Calculated properties

ordered Na0.5Li0.5ScHf2S6 (C2/m, No. 12), neutral S vacancy
functional: r²SCAN
change of the net moment by a vacancy: 0.00 μB

Ca3CdZnAs2S2 (R3m, No. 160), neutral S vacancy
functional: r2SCAN+rVV10
change of the net moment by a vacancy: 0.00 μB

ordered MgSiAs1.5P0.5 (C2, No. 5), neutral Mg vacancy
functional: r²SCAN
change of the net moment by a vacancy: 1.99 μB

FeNiAl2 (P4/mmm), neutral Fe vacancy
functional: r²SCAN
change of the net moment by a vacancy: 1.41 μB

Ag4Mg8Al3CrTe16 (P-4m2, No. 115), neutral Mg vacancy
functional: r²SCAN
change of the net moment by a vacancy: -1.84 μB

Sc4GaTe3 (P2/c, No. 13), neutral Te vacancy
functional: r²SCAN
change of the net moment by a vacancy: 0.00 μB

NiSn(BO3)2 (R-3, No. 148), neutral O vacancy
functional: r²SCAN
change of the net moment by a vacancy: 0.00 μB

BeSiN2 (Pca2_1, No. 29), neutral N vacancy
functional: r²SCAN
change of the net moment by a vacancy: 1 μB

Li3Ag4Cd6In7S20 (I-4, No. 82), neutral Ag vacancy
functional: r²SCAN
change of the net moment by a vacancy: 0.00 μB

MgIrO4 (P2_1/c, No. 14), neutral O vacancy
functional: r²SCAN
change of the net moment by a vacancy: 0.93 μB

FeCoPt (Imm2, No. 44), neutral Fe vacancy
functional: r²SCAN
change of the net moment by a vacancy: -2.97 μB

Sr10Sb2Te7 (R-3m, No. 166), neutral Te vacancy
functional: r2SCAN+rVV10
change of the net moment by a vacancy: 0.00 μB